Simulation summary

CuAu-ordered AlGaN2, +2.4% biaxial strain in the (001) plane, other dimensions held / LAK / electron effective mass m*: 0.25 m_e
KS3Br [R3m, No. 160] / DFT-PBEsol (remark: doubtful) / electron effective mass m*: 2.17 m_e
zinc-blende InP, +3% uniaxial strain along [001], other dimensions held / SCAN / electron effective mass m*: 0.06 m_e [lab value: unstrained InP (F-43m): electron mass = 0.08 m_e (300 K)]
GaScN2 [P3m1, No. 156], +2% biaxial strain in the (0001) plane / DFT-PBE / electron effective mass m*: 0.18 m_e
ZnCS3 [R-3c, No. 167] / DFT-r2SCAN / electron effective mass m*: 0.45 m_e
ZnBeS2 [P63mc, No. 186] / DFT-PBEsol / electron effective mass m*: 0.40 m_e
CdTe [Cmc21, No. 36] / PBE+D3 / electron effective mass m*: 0.07 m_e [lab value: CdTe (F-43m): electron mass = 0.098 m_e (polaron mass, cyclotron resonance)]
PbSb2O6-type SrSb2O6 [P-31m, No. 162] / DFT (LDA) / electron effective mass m*: 0.39 m_e
InNaO2 [R-3m, No. 166], -0.75% uniaxial strain along [0001] / PBE+D3(BJ) / electron effective mass m*: 0.28 m_e
TiSiC2 [P3m1, No. 156] / DFT-PBE (remark: doubtful) / electron effective mass m*: 0.29 m_e
B1 RbI / DFT-r2SCAN / electron effective mass m*: 0.34 m_e [lab value: electron mass = 0.72 m_e (polaron mass, low temperature, cyclotron resonance)]
Al3GaN4 [P-4m2, No. 115] / DFT (LDA) / electron effective mass m*: 0.37 m_e